{"compound": "a-In–Ga–Zn–O with cation ratio In:Ga:Zn = 1:3:6", "system": "O atom (of a hydroxyl; neighbours Zn at 1.99 Å (which has 4 O), Zn at 2.01 Å (4 O), Zn at 2.04 Å (4 O); H at 0.971 Å; 0.97 Å from the defect) at interstitial H (charge +1; as a hydroxyl; nearest metals Zn at 2.5 Å, Zn at 2.5 Å, Zn at 2.6 Å, Ga at 3.1 Å and In at 3.6 Å)", "method": "LAK with a full core hole on r2SCAN geometries", "remark": "such values missed their lab check; a learned potential made the glass; includes a lasting rearrangement of the glass", "shift of the onset of the O K-edge absorption (relative to the same atom without the defect) [eV]": 2.00, "shift of the centroid of the O K-edge absorption (relative to the same atom without the defect) [eV]": 0.60}
{"compound": "amorphous In-Zn oxide (In:Zn = 1:1)", "system": "O atom (neighbours Zn at 1.95 Å (which has 4 O), In at 2.07 Å (5 O), In at 2.13 Å (5 O); 3.56 Å from the defect) at an O vacancy (charge 0; the missing O was bonded to 1 In and 3 Zn; nearest metals In at 1.5 Å, Zn at 1.9 Å, Zn at 2.2 Å, Zn at 2.9 Å and Zn at 3.3 Å)", "method": "r2SCAN with half a core hole", "remark": "such values missed their lab check; a learned potential made the glass", "shift of the onset of the O K-edge absorption (relative to the same atom without the defect) [eV]": -0.50, "shift of the centroid of the O K-edge absorption (relative to the same atom without the defect) [eV]": -0.15}